{"formula": "reaction RuO(dmpd)* → RuO* + dmpd* on Ru(10-11)", "case": "dmpd: 2,4-dimethylpentadienyl", "xc": "optB88-vdW//rev-vdW-DF2", "remark": "the same calculation in rev-vdW-DF2 missed its lab check", "activation energy from the adsorbed reactant [eV]": 0.55}